Relaxed structures from a DFT study of interstitial C near the interface of nitrided SiO2 on the polar faces of 4H-SiC

They can include metastable forms and reference structures, such as a clean host or a free molecule. Learned potentials proposed many of the starting structures, and made any amorphous part.

A periodic cell (C84H3N13O62Si122, charge +1, net moment 1 μB), relaxed in r2SCAN:
284
Lattice="11.0972 0 0 -0.4268 11.089 0 -0.4669 -0.38 26.8402" pbc="T T T"
C 7.98 0.715 0.555
C 2.022 2.072 0.735
C 3.283 7.295 0.7
C 0.206 7.957 0.692
C 10.127 2.95 0.807
C 6.336 6.522 0.762
N 5 1.385 0.932
C 1.212 5.066 0.872
N 8.371 8.794 0.892
N 5.402 9.574 0.871
N 10.539 10.98 0.904
N 7.09 3.615 0.978
N 4.189 4.291 0.98
N 9.247 5.831 1.011
N 2.446 10.258 0.951
Si 9.725 1.145 1.313
Si 5.024 7.861 1.285
Si 1.991 8.56 1.337
Si 10.043 9.298 1.298
Si 7.1 10.016 1.255
Si 1.572 0.333 1.366
Si 6.675 1.91 1.358
Si 3.754 2.596 1.371
Si 0.76 3.342 1.437
Si 8.772 4.143 1.435
Si 5.838 4.783 1.44
Si 2.941 5.521 1.431
Si 8.046 7.084 1.405
Si 4.135 10.765 1.365
Si -0.161 6.257 1.47
C 9.68 1.139 3.218
C 6.706 1.861 3.249
C 4.99 7.777 3.202
C 1.99 8.501 3.234
C 10.123 9.243 3.214
C 7.125 10.034 3.188
C 1.574 0.382 3.257
C 3.71 2.596 3.267
C 0.742 3.34 3.302
C 8.827 4.093 3.304
C 5.852 4.832 3.307
C 2.879 5.568 3.3
C -0.123 6.292 3.322
C 7.976 7.062 3.282
C 4.139 10.738 3.255
Si 8.833 10.492 3.846
Si 6.273 0.145 3.88
Si 3.284 0.874 3.895
Si 0.296 1.609 3.888
Si 8.403 2.358 3.891
Si 5.423 3.094 3.903
Si 2.45 3.833 3.917
Si 10.542 4.566 3.925
Si 7.553 5.333 3.923
Si 4.58 6.067 3.907
Si 1.587 6.79 3.91
Si 9.686 7.543 3.906
Si 6.696 8.303 3.861
Si 3.707 9.011 3.866
Si 0.718 9.743 3.876
C 6.273 0.138 5.784
C 3.288 0.873 5.791
C 0.297 1.607 5.781
C 8.409 2.351 5.786
C 5.43 3.094 5.793
C 2.445 3.834 5.801
C 10.545 4.569 5.805
C 7.554 5.325 5.805
C 4.578 6.064 5.796
C 1.585 6.791 5.801
C 9.685 7.537 5.794
C 6.692 8.283 5.772
C 3.708 9.005 5.775
C 0.724 9.736 5.776
C 8.833 10.48 5.755
Si 1.579 0.369 6.398
Si 9.687 1.108 6.393
Si 6.705 1.858 6.416
Si 3.726 2.599 6.412
Si 0.734 3.334 6.407
Si 8.831 4.083 6.405
Si 5.849 4.823 6.42
Si 2.874 5.563 6.415
Si -0.13 6.303 6.409
Si 7.976 7.049 6.416
Si 4.992 7.784 6.417
Si 2.006 8.512 6.421
Si 10.114 9.257 6.409
Si 7.126 9.998 6.405
Si 4.139 10.728 6.412
C 1.582 0.362 8.281
C 9.686 1.102 8.274
C 6.703 1.86 8.308
C 3.731 2.602 8.292
C 0.734 3.334 8.289
C 8.824 4.086 8.28
C 5.844 4.819 8.311
C 2.876 5.561 8.296
C -0.135 6.307 8.287
C 7.977 7.043 8.311
C 4.989 7.777 8.311
C 2.004 8.51 8.322
C 10.116 9.258 8.306
C 7.124 9.993 8.302
C 4.137 10.725 8.312
Si -0.119 -0.109 8.933
Si 7.984 0.626 8.935
Si 4.996 1.363 8.941
Si 2.033 2.076 8.887
Si 10.092 2.834 8.865
Si 7.128 3.589 8.935
Si 4.142 4.324 8.949
Si 1.163 5.091 8.888
Si 9.266 5.801 8.928
Si 6.268 6.543 8.941
Si 0.29 8.019 8.949
Si 8.409 8.769 8.938
Si 5.419 9.493 8.948
Si 3.286 7.277 8.957
Si 2.429 10.233 8.954
C 2.044 2.064 10.749
C 10.085 2.83 10.715
C 1.166 5.1 10.75
C -0.112 -0.101 10.84
C 7.985 0.629 10.835
C 4.99 1.363 10.838
C 7.134 3.593 10.831
C 9.27 5.796 10.83
C 6.267 6.54 10.837
C 8.41 8.774 10.835
C 4.142 4.324 10.86
C 3.278 7.266 10.867
C 0.278 8.014 10.86
C 5.413 9.481 10.852
C 2.423 10.225 10.868
Si 0.729 3.33 11.151
Si 9.706 1.14 11.439
Si 6.696 1.87 11.447
Si 8.863 4.058 11.432
Si 7.981 7.039 11.428
Si 1.588 0.393 11.499
Si 3.701 2.597 11.468
Si 5.858 4.817 11.48
Si 2.84 5.538 11.497
Si -0.119 6.269 11.479
Si 4.983 7.749 11.498
Si 1.983 8.492 11.488
Si 10.112 9.277 11.473
Si 7.117 9.997 11.463
Si 4.138 10.724 11.469
C 0.738 3.318 12.877
C 9.725 1.164 13.341
C 6.682 1.878 13.318
C 8.902 4.039 13.347
C 7.986 7.038 13.289
C 3.686 2.606 13.378
C 5.896 4.823 13.395
C 2.821 5.5 13.442
C -0.121 6.238 13.431
C 4.968 7.718 13.425
C 1.971 8.48 13.378
C 10.106 9.299 13.388
C 7.112 10.003 13.358
C 4.137 10.709 13.362
C 1.592 0.413 13.489
Si 0.356 1.833 13.903
Si 8.404 2.354 13.93
Si 2.21 3.73 13.9
Si -0.375 4.372 13.896
Si 7.655 5.31 13.914
Si 9.668 7.547 13.911
Si 3.687 8.982 13.939
Si 6.254 0.156 13.96
Si 3.332 0.884 14.016
Si 5.418 3.122 14
Si 6.701 8.252 13.979
Si 0.717 9.746 14.044
Si 8.804 10.552 13.956
Si 4.55 5.959 14.065
Si 1.563 6.734 14.096
C 0.729 3.293 15.199
O 7.949 5.391 15.531
H 6.73 8.233 15.461
O 3.633 0.962 15.643
O 8.387 2.199 15.573
N 9.509 7.681 15.619
O 3.492 8.951 15.568
O 8.571 10.757 15.604
N 6.299 0.411 15.707
O 4.546 5.681 15.706
N 5.368 3.102 15.762
N 0.733 9.445 15.799
N 1.617 6.829 15.891
Si 7.914 0.771 16.213
Si 5.05 1.465 16.309
H 0.71 3.272 16.288
Si 2.141 8.465 16.312
Si 8.992 6.241 16.421
Si -0.626 8.721 16.565
Si 4.994 4.493 16.745
O 10.389 5.426 16.725
Si 0.603 6.286 17.213
O 6.091 5.166 17.742
O -0.023 7.739 17.729
O 7.914 0.888 17.796
O 3.88 3.925 17.823
O 8.248 6.657 17.758
O 4.899 1.521 17.927
O 2.543 8.5 17.851
O 8.172 9.275 17.899
C 9.346 9.498 17.922
Si 6.879 6.328 18.541
O 1.158 5.713 18.638
O 6.011 7.689 18.699
O 0.358 0.454 18.783
Si 3.97 2.591 18.757
O 2.489 1.963 18.943
Si 7.596 0.476 19.323
Si 2.504 8.852 19.416
O 6.065 10.371 19.413
Si 9.981 10.503 19.447
O 2.171 10.425 19.544
Si 1.756 0.707 19.598
Si 5.59 8.836 19.768
O 9.043 0.058 19.921
O 7.429 5.815 19.962
O 3.997 8.713 19.993
O 7.305 1.841 20.128
O 10.138 6.238 20.148
Si 0.679 6.397 20.072
O 1.421 7.864 20.124
O 4.564 2.827 20.229
Si 8.795 5.546 20.79
O -0.436 9.819 20.753
O 8.907 3.918 20.925
O 1.356 0.917 21.168
O 6.272 8.441 21.172
Si 7.853 2.759 21.367
O 1.198 5.662 21.417
Si 5.08 2.656 21.751
O 6.486 3.449 21.921
Si 0.208 10.758 21.945
O 5.418 1.119 22.165
O 8.563 6.196 22.239
O 7.684 10.379 22.181
O 8.55 1.838 22.507
Si 6.631 9.213 22.533
O 3.922 3.142 22.75
O 10.542 0.19 22.873
O 1.277 9.971 22.855
Si 8.957 0.361 23.035
Si 1.282 5.807 23.024
O 5.335 9.863 23.237
Si 5.287 0.281 23.544
Si 7.716 6.623 23.527
O 2.333 6.954 23.455
O 7.298 8.169 23.525
O 1.804 4.405 23.603
O 6.397 5.697 23.678
O -0.119 6.161 23.733
O 3.734 0.255 23.91
Si 3.162 3.68 24.06
Si 2.063 10.385 24.218
O 8.592 0.023 24.591
O 4.591 7.32 24.692
O 6.132 0.915 24.79
O 4.196 4.684 24.792
Si 5.294 5.863 24.835
O 8.625 6.533 24.84
Si 2.997 7.536 24.801
O 2.6 9.074 24.964
O 2.64 2.547 25.088
Si 10.122 6.063 25.104
O 1.519 0.14 25.182
O -0.056 2.164 25.222
O 8.27 2.388 25.357
Si 7.588 0.893 25.531
O 9.996 4.479 25.465
Si 1.419 1.67 25.706
Si 9.736 2.925 25.829
O 2.528 6.706 26.125
O -0.284 7.158 26.124
O 6.126 5.868 26.215
H 0.79 4.688 26.621

A periodic cell (C84H3N13O62Si122, charge +2), relaxed in r2SCAN:
284
Lattice="11.0972 0 0 -0.4268 11.089 0 -0.4669 -0.38 26.8402" pbc="T T T"
C 8 0.723 0.57
C 3.304 7.291 0.693
C 0.225 7.96 0.678
C 2.043 2.085 0.754
C 10.153 2.954 0.811
C 6.355 6.525 0.751
N 5.017 1.388 0.929
C 1.231 5.07 0.872
N 8.388 8.798 0.881
N 5.419 9.577 0.864
N 2.463 10.263 0.946
N 10.558 10.985 0.898
N 7.11 3.616 0.968
N 4.207 4.293 0.975
N 9.264 5.833 0.998
Si 9.748 1.149 1.32
Si 5.042 7.862 1.279
Si 2.008 8.56 1.325
Si 10.059 9.3 1.288
Si 7.116 10.016 1.254
Si 1.589 0.335 1.369
Si 6.69 1.915 1.362
Si 3.776 2.602 1.379
Si 0.779 3.351 1.449
Si 8.79 4.147 1.43
Si 5.856 4.785 1.431
Si 2.959 5.522 1.431
Si 8.063 7.086 1.397
Si 4.153 10.768 1.365
Si -0.145 6.26 1.461
C 9.695 1.141 3.218
C 6.718 1.864 3.248
C 5.003 7.778 3.193
C 2.003 8.5 3.222
C 10.135 9.244 3.203
C 7.138 10.035 3.182
C 1.587 0.384 3.254
C 3.725 2.598 3.268
C 0.755 3.342 3.306
C 8.84 4.095 3.297
C 5.865 4.834 3.298
C 2.892 5.568 3.296
C -0.111 6.294 3.313
C 7.989 7.063 3.272
C 4.152 10.739 3.25
Si 8.845 10.492 3.84
Si 6.284 0.146 3.876
Si 3.296 0.875 3.892
Si 0.308 1.611 3.888
Si 8.415 2.36 3.887
Si 5.435 3.097 3.901
Si 2.463 3.835 3.917
Si 10.553 4.569 3.921
Si 7.564 5.335 3.915
Si 4.592 6.068 3.901
Si 1.599 6.791 3.902
Si 9.697 7.544 3.898
Si 6.707 8.303 3.853
Si 3.718 9.011 3.858
Si 0.729 9.743 3.868
C 8.84 10.478 5.746
C 6.28 0.137 5.776
C 3.294 0.872 5.784
C 0.304 1.606 5.776
C 8.416 2.35 5.779
C 5.437 3.094 5.787
C 2.453 3.833 5.797
C 10.551 4.569 5.798
C 7.56 5.324 5.796
C 4.585 6.062 5.787
C 1.591 6.79 5.792
C 9.691 7.536 5.785
C 6.698 8.282 5.762
C 3.714 9.003 5.765
C 0.731 9.734 5.766
Si 1.586 0.367 6.391
Si 9.693 1.106 6.385
Si 6.711 1.857 6.41
Si 3.733 2.597 6.407
Si 0.74 3.333 6.401
Si 8.837 4.081 6.399
Si 5.857 4.821 6.415
Si 2.882 5.561 6.408
Si -0.124 6.301 6.402
Si 7.982 7.047 6.408
Si 4.999 7.781 6.408
Si 2.012 8.509 6.413
Si 10.121 9.254 6.401
Si 7.132 9.995 6.396
Si 4.146 10.726 6.404
C 1.58 0.36 8.271
C 9.685 1.1 8.264
C 6.702 1.858 8.299
C 3.73 2.599 8.284
C 0.732 3.333 8.28
C 8.822 4.085 8.271
C 5.844 4.817 8.302
C 2.876 5.558 8.286
C -0.136 6.305 8.278
C 7.976 7.04 8.3
C 4.988 7.773 8.299
C 2.003 8.507 8.311
C 10.115 9.256 8.294
C 7.122 9.991 8.291
C 4.136 10.723 8.301
Si -0.12 -0.112 8.923
Si 7.983 0.622 8.925
Si 4.995 1.359 8.933
Si 2.033 2.072 8.88
Si 10.091 2.831 8.856
Si 7.128 3.586 8.929
Si 4.142 4.32 8.942
Si 1.164 5.088 8.88
Si 9.265 5.798 8.921
Si 6.268 6.539 8.934
Si 3.286 7.272 8.948
Si 0.29 8.016 8.94
Si 8.408 8.765 8.928
Si 5.416 9.487 8.936
Si 2.427 10.228 8.945
C 2.036 2.06 10.739
C 10.076 2.83 10.704
C 1.159 5.097 10.74
C -0.122 -0.104 10.826
C 7.976 0.625 10.821
C 4.981 1.357 10.827
C 7.127 3.589 10.824
C 9.262 5.793 10.82
C 6.26 6.534 10.827
C 0.27 8.01 10.846
C 8.4 8.769 10.819
C 5.399 9.474 10.835
C 4.135 4.319 10.851
C 3.27 7.261 10.853
C 2.412 10.221 10.854
Si 0.72 3.328 11.143
Si 9.695 1.141 11.425
Si 6.686 1.866 11.438
Si 8.853 4.058 11.428
Si 7.971 7.036 11.419
Si 7.101 9.99 11.441
Si 1.575 0.389 11.489
Si 3.691 2.592 11.459
Si 5.849 4.813 11.476
Si 2.832 5.533 11.486
Si -0.129 6.266 11.47
Si 4.973 7.742 11.488
Si 1.973 8.487 11.475
Si 10.102 9.274 11.459
Si 4.125 10.719 11.456
C 0.723 3.314 12.867
C 9.709 1.165 13.321
C 6.667 1.871 13.308
C 8.887 4.038 13.344
C 7.972 7.034 13.279
C 7.086 9.993 13.323
C 4.117 10.701 13.346
C 3.671 2.597 13.369
C 5.883 4.815 13.392
C 2.81 5.492 13.428
C -0.136 6.234 13.416
C 4.954 7.708 13.413
C 1.956 8.473 13.359
C 10.089 9.295 13.367
C 1.572 0.405 13.473
Si 6.233 0.146 13.939
Si 0.339 1.827 13.889
Si 8.388 2.352 13.921
Si 2.196 3.725 13.89
Si -0.39 4.369 13.887
Si 7.638 5.309 13.912
Si 9.655 7.546 13.899
Si 3.672 8.971 13.922
Si 8.776 10.548 13.914
Si 3.308 0.874 13.998
Si 5.401 3.112 13.993
Si 6.686 8.249 13.962
Si 0.701 9.734 14.03
Si 4.534 5.949 14.06
Si 1.55 6.724 14.072
C 0.714 3.289 15.19
H 6.711 8.243 15.443
O 7.919 5.404 15.533
O 8.491 10.761 15.53
O 3.591 0.945 15.63
O 8.353 2.202 15.567
N 9.486 7.693 15.604
O 3.479 8.931 15.551
N 6.261 0.399 15.69
O 4.521 5.659 15.705
N 5.336 3.081 15.76
N 0.719 9.419 15.776
N 1.606 6.802 15.866
Si 7.878 0.76 16.172
Si 5.01 1.442 16.289
H 0.695 3.268 16.279
Si 2.115 8.446 16.273
Si 8.957 6.272 16.413
Si 10.449 8.714 16.559
Si 4.971 4.469 16.74
O 10.339 5.426 16.728
Si 0.578 6.27 17.172
O 9.565 9.693 17.502
O 6.08 5.142 17.731
O 8.195 6.749 17.731
O -0.029 7.715 17.7
O 7.916 0.835 17.767
O 3.871 3.888 17.842
O 2.534 8.501 17.819
O 4.852 1.468 17.913
Si 6.865 6.306 18.524
O 1.166 5.675 18.589
O 0.316 0.499 18.661
O 5.964 7.639 18.739
Si 3.962 2.548 18.761
Si 9.89 10.433 18.845
O 2.478 1.921 19.021
Si 7.605 0.356 19.268
O 6.033 10.303 19.34
Si 2.462 8.813 19.376
Si 1.663 0.671 19.559
O 1.996 10.349 19.584
O 9.05 -0.278 19.72
Si 5.536 8.8 19.776
O 7.446 5.754 19.923
Si 0.678 6.314 20.025
O 3.935 8.716 19.998
O 10.147 6.145 20.115
O 1.34 7.841 20.073
O 7.434 1.674 20.166
O 4.601 2.759 20.22
C -0.708 9.169 20.235
Si 8.798 5.468 20.759
O 8.928 3.843 20.889
O 1.126 0.829 21.104
O 6.214 8.474 21.195
Si 7.902 2.677 21.364
O 1.238 5.654 21.39
O -0.405 9.387 21.376
Si 5.101 2.604 21.745
O 6.527 3.365 21.888
Si 0.712 -0.258 22.194
O 5.415 1.065 22.178
O 8.588 6.126 22.206
O 7.77 10.347 22.167
O 8.616 1.805 22.534
Si 6.673 9.208 22.545
O 3.947 3.109 22.739
O 1.467 10.099 22.937
O 10.563 0.159 23.043
Si 1.313 5.809 23.004
Si 8.956 0.333 23.1
O 5.445 9.89 23.332
O 2.336 6.983 23.442
Si 7.756 6.575 23.5
O 7.365 8.128 23.472
Si 5.367 0.302 23.608
O 1.856 4.413 23.575
O 6.432 5.661 23.66
O -0.093 6.152 23.706
O 3.851 0.28 24.09
Si 3.198 3.672 24.052
Si 2.192 10.411 24.371
O 8.56 -0.029 24.628
O 4.621 7.293 24.637
O 6.194 1.014 24.805
O 4.243 4.659 24.778
Si 5.333 5.844 24.82
O 8.659 6.501 24.814
Si 3.034 7.505 24.799
O 2.664 9.046 25.03
O 2.657 2.551 25.08
Si 10.161 6.058 25.092
O -0.017 2.153 25.223
O 1.568 0.142 25.251
O 8.339 2.378 25.346
O 10.055 4.476 25.457
Si 7.623 0.913 25.576
Si 1.452 1.689 25.743
Si 9.786 2.928 25.84
O 2.575 6.664 26.113
O -0.257 7.165 26.103
O 6.152 5.879 26.202
H 0.814 4.685 26.622

A periodic cell (C84H3N13O62Si122, charge +2), relaxed in r2SCAN:
284
Lattice="11.0972 0 0 -0.4268 11.089 0 -0.4669 -0.38 26.8402" pbc="T T T"
C 7.992 0.731 0.59
C 3.309 7.296 0.704
C 0.227 7.965 0.681
C 2.044 2.092 0.763
C 10.15 2.958 0.817
C 6.359 6.529 0.765
N 5.013 1.394 0.939
C 1.23 5.076 0.878
N 8.384 8.805 0.889
N 5.417 9.582 0.873
N 10.555 10.992 0.905
N 7.106 3.621 0.976
N 4.204 4.299 0.985
N 9.262 5.841 1.006
N 2.46 10.267 0.959
Si 9.744 1.155 1.328
Si 5.043 7.867 1.287
Si 2.008 8.565 1.328
Si 10.057 9.306 1.288
Si 7.112 10.024 1.263
Si 1.588 0.343 1.373
Si 6.684 1.923 1.374
Si 3.773 2.608 1.387
Si 8.788 4.153 1.432
Si 5.853 4.792 1.439
Si 2.958 5.529 1.437
Si 8.062 7.093 1.407
Si 4.149 10.773 1.37
Si 0.778 3.356 1.452
Si -0.147 6.267 1.464
C 9.691 1.149 3.225
C 5.002 7.786 3.202
C 2 8.507 3.227
C 10.133 9.252 3.207
C 7.134 10.042 3.191
C 1.584 0.392 3.26
C 6.712 1.874 3.258
C 3.722 2.607 3.277
C 0.751 3.351 3.311
C 8.836 4.103 3.301
C 5.862 4.842 3.307
C 2.889 5.576 3.304
C -0.114 6.302 3.317
C 7.987 7.071 3.281
C 4.149 10.747 3.256
Si 8.843 10.499 3.84
Si 6.28 0.154 3.877
Si 3.293 0.883 3.893
Si 0.305 1.619 3.888
Si 8.411 2.368 3.888
Si 5.431 3.106 3.906
Si 2.46 3.843 3.919
Si 10.549 4.576 3.921
Si 7.56 5.342 3.917
Si 4.589 6.076 3.903
Si 1.596 6.798 3.903
Si 9.695 7.552 3.898
Si 6.705 8.31 3.856
Si 3.716 9.018 3.858
Si 0.728 9.749 3.866
C 8.833 10.49 5.75
C 6.273 0.15 5.781
C 3.29 0.885 5.789
C 0.298 1.618 5.779
C 8.408 2.362 5.783
C 5.43 3.106 5.794
C 2.446 3.845 5.803
C 10.543 4.579 5.801
C 7.552 5.334 5.801
C 4.578 6.074 5.794
C 1.585 6.8 5.796
C 9.684 7.546 5.788
C 6.692 8.292 5.768
C 3.709 9.015 5.77
C 0.726 9.745 5.767
Si 1.58 0.38 6.381
Si 9.685 1.12 6.377
Si 6.702 1.871 6.405
Si 3.726 2.612 6.404
Si 0.732 3.346 6.395
Si 8.827 4.094 6.393
Si 5.847 4.834 6.413
Si 2.873 5.574 6.405
Si -0.132 6.313 6.394
Si 7.973 7.058 6.401
Si 4.99 7.794 6.403
Si 2.006 8.522 6.404
Si 10.114 9.266 6.388
Si 7.123 10.009 6.388
Si 4.139 10.74 6.399
C 1.578 0.375 8.267
C 9.678 1.114 8.262
C 6.694 1.872 8.304
C 3.725 2.614 8.29
C 0.726 3.347 8.282
C 8.813 4.095 8.273
C 5.834 4.828 8.312
C 2.869 5.572 8.292
C -0.144 6.313 8.277
C 7.965 7.048 8.303
C 4.979 7.786 8.303
C 1.999 8.519 8.31
C 10.108 9.266 8.289
C 7.112 10.003 8.29
C 4.131 10.737 8.305
Si 10.083 2.849 8.842
Si -0.126 -0.096 8.893
Si 7.972 0.637 8.907
Si 4.985 1.375 8.928
Si 2.025 2.093 8.864
Si 7.116 3.6 8.924
Si 4.129 4.338 8.941
Si 1.155 5.103 8.871
Si 9.254 5.809 8.907
Si 6.25 6.553 8.927
Si 3.277 7.287 8.941
Si 0.283 8.026 8.913
Si 8.395 8.776 8.9
Si 5.405 9.5 8.926
Si 2.422 10.243 8.928
C 2.031 2.087 10.73
C 10.073 2.849 10.7
C 1.153 5.113 10.741
C -0.122 -0.091 10.803
C 7.968 0.638 10.815
C 4.974 1.373 10.838
C 7.114 3.602 10.834
C 9.25 5.8 10.82
C 6.235 6.547 10.834
C 0.266 8.017 10.829
C 8.386 8.776 10.799
C 5.389 9.484 10.841
C 2.409 10.237 10.849
C 4.119 4.341 10.869
C 3.259 7.278 10.865
Si 0.719 3.345 11.132
Si 1.581 0.417 11.441
Si 9.696 1.155 11.371
Si 6.68 1.876 11.432
Si 8.843 4.062 11.419
Si -0.135 6.273 11.441
Si 7.95 7.039 11.384
Si 10.096 9.275 11.374
Si 7.092 9.999 11.403
Si 4.122 10.73 11.447
Si 3.685 2.612 11.457
Si 5.834 4.825 11.477
Si 2.817 5.557 11.498
Si 4.954 7.757 11.499
Si 1.968 8.504 11.452
C 0.72 3.342 12.863
C 7.941 7.033 13.244
C 9.719 1.173 13.28
C 6.668 1.875 13.324
C 10.083 9.289 13.299
C 7.089 10.003 13.316
C 1.585 0.452 13.42
C 3.667 2.627 13.383
C 8.875 4.032 13.361
C 5.864 4.827 13.41
C -0.15 6.243 13.409
C 1.933 8.506 13.352
C 4.123 10.712 13.351
C 2.775 5.536 13.485
C 4.922 7.731 13.47
Si 8.795 10.553 13.723
Si 9.631 7.515 13.809
Si 6.243 0.151 13.93
Si 0.35 1.85 13.865
Si 8.395 2.329 13.908
Si 2.184 3.751 13.903
Si -0.403 4.376 13.88
Si 7.621 5.311 13.9
Si 0.698 9.804 13.907
Si 3.326 0.898 13.984
Si 5.402 3.118 14.007
Si 6.673 8.25 13.953
Si 3.632 9.008 13.964
Si 4.514 5.952 14.102
Si 1.504 6.791 14.095
C 0.692 3.301 15.192
H 6.74 8.268 15.436
O 7.928 5.444 15.518
N 9.432 7.759 15.514
O 8.77 10.553 15.501
O 3.653 0.933 15.611
O 8.485 2.021 15.553
O 3.294 9.072 15.588
N 6.345 0.332 15.706
O 4.495 5.607 15.742
N 0.504 9.64 15.665
N 5.396 3.046 15.778
N 1.436 7.029 15.93
Si 9.934 9.312 15.905
Si 7.953 0.652 16.213
Si 5.06 1.407 16.305
H 0.664 3.267 16.282
Si 1.88 8.696 16.286
Si 8.917 6.373 16.38
Si 4.986 4.422 16.773
O 10.303 5.564 16.761
Si 0.526 6.372 17.223
O 9.578 9.472 17.516
O 6.12 5.105 17.728
O 8.169 6.833 17.699
O 8.119 0.606 17.774
O 4.85 1.409 17.913
O 3.892 3.824 17.865
O 2.084 8.866 17.857
O -0.273 7.751 18.065
C 10.235 8.798 18.398
Si 6.901 6.266 18.536
O 1.182 5.799 18.587
Si 3.933 2.466 18.779
O 6.018 7.585 18.773
O 2.429 1.87 19.029
O 0.31 0.212 19.1
Si 7.724 0.157 19.288
O 6.006 10.266 19.254
Si 2.411 8.908 19.443
Si 5.524 8.775 19.739
Si 1.718 0.668 19.828
O 3.931 8.577 19.762
Si 10.108 10.097 19.769
O 8.55 10.355 19.776
O 7.55 5.683 19.879
O 2.223 10.441 19.888
O 7.644 1.522 20.126
Si 0.724 6.362 20.098
O 1.373 7.871 20.143
O 4.586 2.647 20.231
O 10.2 6.124 20.159
O 9.013 3.756 20.842
Si 8.867 5.381 20.769
O 6.109 8.546 21.208
O -0.405 9.698 21.189
Si 7.993 2.58 21.328
O 1.309 0.935 21.382
O 1.307 5.644 21.41
Si 5.156 2.538 21.742
O 6.595 3.289 21.753
O 5.494 1.014 22.194
O 8.602 5.991 22.221
O 7.77 10.333 22.234
Si 0.264 10.762 22.235
O 8.65 1.768 22.561
Si 6.662 9.2 22.569
O 4.058 3.093 22.771
Si 1.369 5.795 23.032
O 1.393 9.962 23.029
O 10.593 0.165 23.16
Si 8.995 0.299 23.164
O 7.356 8.044 23.389
O 5.468 9.857 23.425
Si 7.772 6.507 23.491
O 2.367 6.985 23.467
Si 5.367 0.273 23.637
O 1.932 4.394 23.561
O 6.461 5.583 23.687
O -0.05 6.108 23.719
O 3.822 0.258 24.01
Si 3.255 3.638 24.064
Si 2.185 10.373 24.378
O 4.659 7.256 24.636
O 8.536 -0.051 24.679
O 6.161 1.011 24.846
O 4.274 4.623 24.828
Si 5.362 5.808 24.842
O 8.69 6.512 24.796
Si 3.078 7.507 24.818
O 2.684 2.525 25.082
Si 10.183 6.048 25.094
O 2.75 9.052 25.073
O 0 2.156 25.24
O 1.606 0.126 25.298
O 8.338 2.369 25.353
O 10.047 4.47 25.467
Si 7.604 0.913 25.598
Si 1.469 1.678 25.748
Si 9.79 2.919 25.844
O 2.601 6.659 26.123
O -0.244 7.157 26.108
O 6.183 5.876 26.221
H 0.815 4.689 26.629
